bare TiN(100) versus amorphous Si3N4 with 4.3 NH2 and 4.3 NH per nm², initial uptake of tricarbonyl(trimethylenemethane)ruthenium after the inhibitor 1-hexyne (100 Pa; a full layer wherever it stays), precursor at 10 Pa
functional: transition-state theory on rev-vdW-DF2//r²SCAN+rVV10 (no better than guessing on published processes)
remark: this method missed its lab check on sticking probabilities; first steps on ideal surfaces, not a film's selectivity; one patch of a glass that a learned potential made; the limits are for a further step that takes 1 s or no time; the slab has a lower form; this approach missed its lab check on selectivity; uptake on TiN(100) is rough
lower bound of log10 of the TiN(100)-to-Si3N4 uptake-rate ratio at 150 °C: 3.8
lower bound of log10 of the TiN(100)-to-Si3N4 uptake-rate ratio at 250 °C: -24.8
lower bound of log10 of the TiN(100)-to-Si3N4 uptake-rate ratio at 350 °C: -1.6
upper end of the estimated range of log10 of the TiN(100)-to-Si3N4 uptake rate ratio at 150 °C: 13.7
upper end of the estimated range of log10 of the TiN(100)-to-Si3N4 uptake rate ratio at 250 °C: -16.8
upper end of the estimated range of log10 of the TiN(100)-to-Si3N4 uptake rate ratio at 350 °C: 9.7